First-principles data

With PBE0-D3(BJ)//ωB97X-D3(BJ), we obtain for the gas-phase reaction MoOCl4 + Si(OCH3)(OSiH3)3 → MoO(CH3O)Cl3 + SiCl(OSiH3)3 (second reactant: a molecular model of a methoxy group; surface modeled: silica) (remark: not checked against measurements) a reaction enthalpy at 298 K of -20.5 kJ/mol.